| Crystal | Space group | System | Method | Remark | Electron effective mass m* [m_e] |
|---|---|---|---|---|---|
| rhombohedral InSbS2 | R3m, #160 | +1.5% biaxial strain in the (0001) plane | HSE06 | - | 0.67 |
| hexagonal LiBa2CuAs2 | P-6m2, #187 | - | PBEsol | - | 0.63 |
| HfZr2S5Te | P1 | -2% biaxial strain in the (001) plane | rev-vdW-DF2 | doubtful: the gap is so narrow that the bands may be inverted | 0.44 |
| rhombohedral PbBr2 | R-3m, #166 | - | LDA | - | 0.42 |
| tetragonal Rb2SrF2I2 | I4/mmm, #139 | - | OFR2 | - | 0.37 |
| rhombohedral Pb4GeSe3Te2 | R-3m, #166 | - | r2SCAN | - | 0.17 |
| orthorhombic CaB2O4 | Cccm, #66 | - | PBEsol | - | 1.14 |
| hexagonal WSe2 | P-6m2, #187 | - | LDA | - | 0.54 |